Computed values

Task: estimate the N12 result for CsKGe2F6 (Pm).
Answer: volume 20.9 Å³/atom

Task: estimate the WC result for Ba4SeTe3 (Cmmm).
Answer: volume 40.4 Å³/atom

Task: estimate the DFT (PBEsol) result for LaPdCuZn (R3m).
Answer: volume 19.4 Å³/atom

Task: estimate the PET-OMat-S+D3(BJ) (machine-learned potential) result for TeAsBr (P3m1).
Answer: volume 28.4 Å³/atom

Task: estimate the MACE-MPA-0+D3(BJ) (machine-learned potential) result for ordered In0.5Ga0.25Al0.25As0.75P0.25 (Cm).
Answer: volume 24.9 Å³/atom

Q: What does OFR2 give for ordered PbS0.75Te0.25 (Amm2)?
A: The volume is 27.9 Å³/atom.

Q: What does hybrid DFT (HSE06) give for SrAuIn2Ge (I4mm) (under uniaxial strain of -0.5% in the [110] direction)?
A: The volume is 24.7 Å³/atom.

Task: estimate the rev-vdW-DF2 result for Sn3Ge2C (I-4m2).
Answer: volume 25.4 Å³/atom